Q: What does hybrid DFT (HSE06) give for a film with its surfaces parallel to the (010) planes of Co2Ni3As2 (≈11-Å-thick layer with the outermost Co substituted by Mn, indices in the ordered crystal's lattice basis) (remark: doubtful: the cells may be in different spin or electronic states, so their differences needn't come from the stated change)?
A: The electronic density of states near the Fermi level (within about 0.2 eV) is 0.235 states/eV per atom.